Calculations on B2S2Te (I4_1md) (at 1.5 GPa) with PBE (remark: doubtful) yield a mh* (harmonic average over directions) of 0.452 m_e. Calculations on CdZnSnO4 (Pmma) with MACE-MPA-0+D3(BJ) (machine-learned potential) yield a bulk modulus B of 137 GPa.